Simulation summary

At the LDA level, a 2D form of ordered In₀.₅Ga₀.₅Se (space group P6₃mc, #186) (1 layer) shows a cleavage energy of 0.16 J/m².
According to rev-vdW-DF2, a 2D form of 3R-molybdenum ditelluride (space group R3m, #160) (2 layers) has a cleavage energy of 0.37 J/m².
At the PBE+D3 level, a 2D form of ordered GaSe₀.₅S₀.₅ (space group P3m1, #156) (1 layer) shows a cleavage energy of 0.27 J/m².
According to PBE+D3(BJ), a 2D form of ordered WS₁.₅Se₀.₅ (space group Cm, #8) (3 layers) has a cleavage energy of 0.61 J/m².